Calculations on a neutral Al vacancy (next to 6 Al, 2 La and 4 Sc) in LaSc3Al8 [P3m1] (36-atom cell, from the pure elements) with DFT-HSE06 (remark: doubtful: it includes the strain energy of another functional's geometry) yield a formation energy E_f of 1.9 eV.